Computed values

According to PBE+D3(BJ), YTaBr3Cl5 [P1] has an average Br nearest-neighbor distance of 2.579 Å.
At the PBE+D3(BJ) level, Ti2Br3Cl5 [P1] shows an average Br nearest-neighbor distance of 2.398 Å.
At the GGA-PBE level, Cs2LiSbI4Br2 [Pm] shows an average Br nearest-neighbor distance of 2.559 Å and an average I nearest-neighbor distance of 2.935 Å.